AgPS4 [No. 2], Se-on-P substitution (SeP), 1 out of 6 by HSE06+D3(BJ) => calculated widest band gap in the vicinity of the Fermi level 0.717 eV, calculated ε(lowest unoccupied) − ε(highest occupied) 0.000 eV
La2Rh3AuSb4 [No. 115], neutral Au-on-Sb antisite defect (AuSb) (site 3 of 3), cell size N_atoms = 30 by vdW-DF2 => N(E) within ~0.4 eV of E_F 0.548 states/eV per atom
CsLiPbSe2 [C2/m], (001) surface, 9.8 Å film by HSE03+SOC => E_vac − E_CBM 2.21 eV
Zr4CoNi [No. 97] by PBEsol => enthalpy of formation -0.32 eV/atom
Zr3GeN [Cmcm], O substituting for N, 1 in 6 by LDA (remark: doubtful: it includes the strain energy of another functional's geometry) => substitution energy E_sub -1.45 eV
NiAu5 [C2/m] by PET-OMat-S (machine-learned potential) (remark: without LO-TO splitting) => top zone-centre optical mode 191 cm^-1
Zn2HfO4 [Pbam], (010) surface, 14.4 Å film by r2SCAN => E_vac − E_CBM 2.79 eV
Cr4AgZnS8 [No. 119], neutral Cr-on-S antisite defect (CrS) (next to 3 Cr and 1 Zn), 28-atom supercell, elemental reference states by PBEsol => formation energy 4.22 eV
gamma-MoC [No. 187], Mg-on-Mo substitution (MgMo), 1 out of 18 by LDA (remark: doubtful: it includes the strain energy of another functional's geometry) => substitution energy E_sub 3.65 eV
Sc2Sb [P4/nmm], (101) surface, 11.0 Å film by HSE06 (remark: doubtful: it includes the strain energy of another functional's geometry) => surface energy γ 1.53 J m⁻²
Sr2AgAl [No. 11] by PBEsol => B_0 30 GPa
B1 InP, Te-on-In substitution (TeIn), 1 out of 27 by LDA (remark: doubtful: it includes the strain energy of another functional's geometry) => substitution energy E_sub 0.51 eV
LiLa2RuO6 [No. 14], neutral La vacancy (VLa), 40-atom supercell, elemental reference states by BEEF-vdW (remark: not the ground state; doubtful: it includes the strain energy of another functional's geometry) => formation energy 10.18 eV
Ti3NbAl2N2 [No. 156], Bi-on-Ti substitution (BiTi) (site 1 of 3), 1 out of 12 by PBEsol => N(E) within ~0.4 eV of E_F 0.436 states/eV per atom
ordered W0.5Mo0.5S0.5Te1.5 [No. 156] by r2SCAN+rVV10 => cell parameter a 3.443 Å, cell length c 27.61 Å
Ra2Sn(111) surface [No. 225], film 4.9 angstroms in thickness by r2SCAN+SOC => ionisation energy 2.21 eV